Simulation summary

[rev-vdW-DF2 on r2SCAN+rVV10 geometries] V/1T-PtSe2 monolayer with one upper-face Se monovacancy (one V atom, no substrate) (remark: the same calculation in r2SCAN+rVV10 missed its lab check): ETS (through-sheet penetration, free atom = 0) = -2.71 eV, energy of the penetration transition state referenced to the adatom on the pristine sheet = 0.37 eV
[HSE06+rVV10 on r2SCAN+rVV10 geometries] single Y atom on a freestanding h-BN sheet, one layer thick, with one N atom removed (remark: the same calculation in r2SCAN+rVV10 missed its lab check; a lower path may be missing): ETS (through-sheet penetration, free atom = 0) = 1.11 eV, energy of the penetration transition state referenced to the adatom on the pristine sheet = 1.64 eV
[RPBE on r2SCAN+rVV10 geometries] Mo/1T-PtS2 monolayer with one upper-face S monovacancy (one Mo atom, no substrate) (remark: the same calculation in r2SCAN+rVV10 missed its lab check): ETS (through-sheet penetration, free atom = 0) = -1.59 eV, energy of the penetration transition state referenced to the adatom on the pristine sheet = 0.21 eV
[RPBE on r2SCAN+rVV10 geometries] Ta (single atom) / free-standing pristine 1L 1H-MoS2 (remark: the same calculation in r2SCAN+rVV10 missed its lab check): ETS (through-sheet penetration, free atom = 0) = -0.31 eV
[r2SCAN+rVV10] one Ga atom on free-standing pristine monolayer 1T-HfS2 (remark: this method missed its lab check; may not be converged): ETS (through-sheet penetration, free atom = 0) = 2.09 eV, energy relative to bulk Ga at the transition state for passing through = 5.13 eV
[RPBE on r2SCAN+rVV10 geometries] Cr/1T-SnS2 monolayer with one upper-face S monovacancy (one Cr atom, no substrate) (remark: the same calculation in r2SCAN+rVV10 missed its lab check): ETS (through-sheet penetration, free atom = 0) = -2.08 eV, energy of the penetration transition state referenced to the adatom on the pristine sheet = 0.84 eV
[rev-vdW-DF2 on r2SCAN+rVV10 geometries] one Nb atom on free-standing graphene with a six-atom hole (one ring) whose 6 rim atoms each carry one H (remark: the same calculation in r2SCAN+rVV10 missed its lab check; the highest hop lies on one face, not in the crossing): ETS (through-sheet penetration, free atom = 0) = -1.34 eV, energy of the penetration transition state referenced to the adatom on the pristine sheet = 0.12 eV
[HSE06+rVV10 on r2SCAN+rVV10 geometries] one Fe atom on free-standing graphene with a divacancy whose 4 rim atoms are replaced by O (remark: the same calculation in r2SCAN+rVV10 missed its lab check; a lower path may be missing): ETS (through-sheet penetration, free atom = 0) = 0.74 eV, energy of the penetration transition state referenced to the adatom on the pristine sheet = 0.88 eV